First-principles data

Formula & Space group & System & Theory & ΔH_f [eV/atom] \\
\hline
Si2O(SO4)3 & #176 & - & r2SCAN & -1.74 \\
FeTcF7 & Cm & - & r2SCAN+U & -2.41 \\
Cu2MnS2 & #164 & - & r2SCAN+rVV10 & -0.52 \\
PrPtH5 & #26 & - & r2SCAN & -0.48 \\
YThFe4Ge4 & #123 & - & PBEsol & -0.53 \\
NaCu3S2 & #11 & - & r2SCAN & -0.46 \\
Ce2ReIr3 & #194 & - & PBE & -0.61 \\
Ba2Ni3O5 & I-4m2 & - & r2SCAN & -1.74 \\
NaZnN & #67 & - & r2SCAN & -0.09 \\
H4P2O2 & #1 & - & r2SCAN+D4 & -0.70 \\
Na2CdGeSe4 & #121 & - & r2SCAN+rVV10 & -0.78 \\
LaIrGe & #62 & NM calculation & r2SCAN & -0.89 \\
AgMnCrO4 & #74 & - & r2SCAN & -1.73 \\
Ca4MgO5 & #166 & - & HSE06 & -2.90 \\
AgSe2O5 & #82 & - & PBE+D3 & -0.43 \\
BaNi2F6 & #123 & - & r2SCAN+U & -2.92 \\